Computed values

Crystal, Case, Theory, Remark, Vacuum level on the side the polarization points toward minus that on the opposite side [eV]
unsupported (111) nanosheet comprising 5 cationic layers of orthorhombic Pca21-HfO2, "polar axis c, with 1 × (OH⁻ added on the positive face and H⁺ added on the negative face) per 45 Å² cell", PBEsol on r2SCAN+rVV10 geometries, not checked against measurements; sensitive to the arrangement of H, 0.45